Crystal & Symmetry & Functional & Remark & Formation energy per atom [eV/atom] \\
\hline
Pb4Bi4Se5Te5 & Pm & DFT (r2SCAN) & doubtful: it includes the strain energy of another functional's geometry & -0.4 \\
Na$_5$PO$_4$Te & P4/nmm, No. 129 & DFT (PBEsol) & - & -1.8 \\
FeTeSe & P2/m, No. 10 & DFT (PBEsol) & - & -0.3 \\
Pb5STe4 & Imm2 & DFT (PBEsol) & - & -0.4 \\
Ba6GaBiSb & P-6 & SevenNet-0 (machine-learned potential) & - & -0.8 \\
MnScGe & P4/nmm, No. 129 & MS-PBEl & doubtful: it includes the strain energy of another functional's geometry & -0.6 \\
Ru4Au5 & I4/mmm & DFT (r2SCAN) & - & 0.3 \\
HfClI$_3$ & P6$_3$mc, No. 186 & r2SCAN-L & doubtful: it includes the strain energy of another functional's geometry & -1.3 \\
Sn3Pb & I-42d & MACE-MPA-0 (machine-learned potential) & - & 0.1 \\
tantalum phosphide & P$\bar{6}$2m, No. 189 & DFT (PBEsol) & - & -0.4 \\
RuNiW & Cmmm, No. 65 & RPA@r2SCAN & - & 0.1 \\
Ni$_7$Pt$_2$Fe$_2$ & C2/m, No. 12 & DFT (PBEsol) & - & -0.1 \\
Ag$_5$Ge & Amm2, No. 38 & DFT (PBEsol) & - & 0.0 \\
Mg$_2$Sb$_2$O$_7$ & C2/m, No. 12 & hybrid DFT (HSE06) & - & -1.9 \\
Cu$_7$Ge & Fm$\bar{3}$m, No. 225 & rSCAN & - & 0.0 \\
Fe5Hg & Cmmm & DFT (PBEsol) & - & 0.2 \\
B$_4$BiAsSb$_2$ & Amm2, No. 38 & DFT (PBEsol) & - & 0.4 \\
TlRuCrO6 & P-31c & DFT (r2SCAN) & - & -1.3 \\
W5Se8Te2 & P3m1 & rev-vdW-DF2 & doubtful: the cell isn't fully relaxed & -0.2 \\
LiCdInSe3 & Cm & rSCAN & doubtful: it includes the strain energy of another functional's geometry & -0.9 \\
GaWNbC & Pm, No. 6 & PET-MAD-S 1.6 (machine-learned potential) & - & -0.3 \\
CaNiO2 & P4/mmm & WC & - & -1.9 \\
Ag$_4$Pt$_7$ & C2/m, No. 12 & DFT (PBEsol) & - & 0.0 \\
Cu$_5$Rh & R32, No. 155 & OFR2 & - & 0.0 \\